At the r²SCAN+rVV10 level, the reaction SiMe3(NMe2) → SiMe3* + NMe2* (dissociative adsorption) on uncovered monoclinic ZrO₂(-111) (1.33 nm² cell) shows a Si-O distance at the transition state (a bond that the reaction forms) of 1.88 Å, a N-Zr distance at the transition state (a bond that the reaction forms) of 2.32 Å, a Si-N distance at the transition state (a bond that the reaction breaks) of 2.05 Å and a lower bound on the transition state's imaginary frequency of 54 cm-1.
According to r²SCAN+rVV10, the reaction SiH3Cl → SiH3* + Cl* (opening one of the surface's Si-O bonds) on dried amorphous SiO2, with strained, exposed Si and 1.4 free OH per nm² (1.45 nm² cell) (remark: an unconfirmed saddle; one patch of a glass that a learned potential made; the slab has a lower form) has a Si-O distance at the transition state (a bond that the reaction forms) of 2.06 Å, a Cl-Si distance at the transition state (a bond that the reaction forms) of 2.25 Å, a Si-Cl distance at the transition state (a bond that the reaction breaks) of 2.22 Å, a O-Si distance at the transition state (a bond that the reaction breaks) of 1.84 Å and a lower bound on the transition state's imaginary frequency of 105 cm-1.
At the r²SCAN+rVV10 level, the etch step (*Ge)(*GeH)(*Si)Si(OH) + H2O(g) → (*GeH)(*Si)Si(OH)2 + *GeH (H2O breaking the Si-Ge back bond) on slab of Si₀.₅Ge₀.₅(100) with OH and H bonded to the Si and Ge atoms of each dimer, respectively, on alternating sides of the row (at the Si that starts bonded to O at 1.66, Si at 2.36, Ge at 2.39 and Ge at 2.47 Å, whose 2.39 Å bond breaks, 1.22 nm² cell) (remark: one random arrangement of the alloy) shows a Si-O distance at the transition state (a bond that the reaction forms) of 1.84 Å, a Ge-H distance at the transition state (a bond that the reaction forms) of 2.11 Å, a O-H distance at the transition state (a bond that the reaction breaks) of 1.03 Å and a Si-Ge distance at the transition state (a bond that the reaction breaks) of 3.13 Å.
According to r²SCAN+rVV10, the reaction SiMe3(NMe2) → SiMe3* + NMe2* (SiMe3(NMe2) = (dimethylamino)trimethylsilane) on amorphous Ta₂O₅ surface with an OH density of 4.7 nm⁻² (1.27 nm² cell) (remark: one patch of a glass that a learned potential made; the slab has a lower form) has a Si-O distance at the transition state (a bond that the reaction forms) of 1.91 Å, a N-Ta distance at the transition state (a bond that the reaction forms) of 2.18 Å, a Si-N distance at the transition state (a bond that the reaction breaks) of 2.04 Å and a lower bound on the transition state's imaginary frequency of 66 cm-1.
At the r²SCAN+rVV10 level, the reaction Si(nPr)(OMe)3 → Si(nPr)(OMe)2* + OMe* (with further changes of bonds; Si(nPr)(OMe)3 = trimethoxy(propyl)silane) on amorphous HfO2 with 6.7 OH per nm² (1.19 nm² cell) (remark: one patch of a glass that a learned potential made) shows a Si-O distance at the transition state (a bond that the reaction forms) of 1.81 Å, a O-Hf distance at the transition state (a bond that the reaction forms) of 2.10 Å, a Si-O distance at the transition state (a bond that the reaction breaks) of 2.52 Å and a lower bound on the transition state's imaginary frequency of 43 cm-1.
At the r²SCAN+rVV10 level, the etch step (*Si)(*SiH)2SiH + H2O(g) → (*Si)(*SiH)SiH(OH) + *SiH2 (H2O breaking the Si-Si chain bond) on H/Si(110) at a coverage of one H on every top-layer Si atom (1.25 nm² cell) shows a Si-O distance at the transition state (a bond that the reaction forms) of 1.81 Å, a Si-H distance at the transition state (a bond that the reaction forms) of 1.88 Å, a O-H distance at the transition state (a bond that the reaction breaks) of 1.12 Å, a Si-Si distance at the transition state (a bond that the reaction breaks) of 3.09 Å and a lower bound on the transition state's imaginary frequency of 614 cm-1.
At the r²SCAN+rVV10 level, the etch step (*N)2SiF2 + H2O(g) → (*N)SiF2(OH) + *NH (H2O breaking the Si-N back bond; once the site has reacted with 1 HF; the site also has a dative bond to *NH) on a-Si₃N₄ (NH₂ areal density = 4.3 nm⁻², NH areal density = 4.3 nm⁻²) (at the Si that starts bonded to F at 1.64, F at 1.68, N at 1.86, N at 1.96 and N at 1.97 Å, whose 1.96 Å bond breaks, 1.16 nm² cell) (remark: one patch of a glass that a learned potential made; one site of one small amorphous model; the saddle covers only a later part of the step; the surface is metastable, as it has a lower form) shows a Si-O distance at the transition state (a bond that the reaction forms) of 2.12 Å, a N-H distance at the transition state (a bond that the reaction forms) of 1.45 Å, a O-H distance at the transition state (a bond that the reaction breaks) of 1.11 Å, a Si-N distance at the transition state (a bond that the reaction breaks) of 2.69 Å and a lower bound on the transition state's imaginary frequency of 394 cm-1.
At the r²SCAN+rVV10 level, the reaction SiMe3(NMe2) → SiMe3* + NMe2* (dissociative adsorption) on uncovered monoclinic WO₃(001) (1.08 nm² cell) shows a Si-O distance at the transition state (a bond that the reaction forms) of 1.85 Å, a N-W distance at the transition state (a bond that the reaction forms) of 2.36 Å, a Si-N distance at the transition state (a bond that the reaction breaks) of 2.49 Å and a lower bound on the transition state's imaginary frequency of 187 cm-1.
According to r²SCAN+rVV10, the reaction SiMe3(NMe2) → SiMe3* + NMe2* (dissociative adsorption) on bare rutile SnO2(110) (1.29 nm² cell) (remark: sensitive to the slab's thickness) has a Si-O distance at the transition state (a bond that the reaction forms) of 2.09 Å, a N-Sn distance at the transition state (a bond that the reaction forms) of 2.27 Å, a Si-N distance at the transition state (a bond that the reaction breaks) of 2.09 Å and a lower bound on the transition state's imaginary frequency of 83 cm-1.
At the r²SCAN+rVV10 level, the reaction Si(OH)(OtBu)3 → Si(OtBu)3* + OH* (Si(OH)(OtBu)3 = tris(tert-butoxy)(hydroxy)silane) on bare Ru(0001) (1.01 nm² cell) (remark: crowded by its periodic images) shows a Si-O distance at the transition state (a bond that the reaction breaks) of 1.75 Å and a lower bound on the transition state's imaginary frequency of 92 cm-1.
At the r²SCAN+rVV10 level, the reaction Si(OH)(OtBu)3 → Si(OH)(OtBu)2* + OtBu* (Si(OH)(OtBu)3 = tris(tert-butoxy)(hydroxy)silane) on bare Mo(110) (1.12 nm² cell) (remark: crowded by its periodic images) shows a Si-O distance at the transition state (a bond that the reaction breaks) of 2.05 Å, a lower bound on the transition state's imaginary frequency of 137 cm-1 and a zero-point correction to the transition-state energy (relative to the separated reactants) of -0.14 eV.
At the r²SCAN+rVV10 level, the etch step (*C)3SiH + H2O(g) → (*C)3Si(OH) + H2(g) (H2O replacing H) on 4H-SiC(0001) with a single hydrogen atom chemisorbed on each first-layer Si atom (0.98 nm² cell) (remark: on the hexagonally stacked one of this polytype's two terraces) shows a Si-O distance at the transition state (a bond that the reaction forms) of 1.87 Å, a H-H distance at the transition state (a bond that the reaction forms) of 1.18 Å, a O-H distance at the transition state (a bond that the reaction breaks) of 1.09 Å, a Si-H distance at the transition state (a bond that the reaction breaks) of 1.80 Å and a lower bound on the transition state's imaginary frequency of 1007 cm-1.
According to r²SCAN+rVV10, the reaction Si(nPr)(OMe)3 → Si(nPr)(OMe)2* + OMe* (Si(nPr)(OMe)3 = trimethoxy(propyl)silane) on bare TiN(100) slab (1.16 nm² cell) (remark: crowded by its periodic images) has a Si-O distance at the transition state (a bond that the reaction breaks) of 3.51 Å, a lower bound on the transition state's imaginary frequency of 83 cm-1 and a zero-point correction to the transition-state energy (relative to the separated reactants) of 0.01 eV.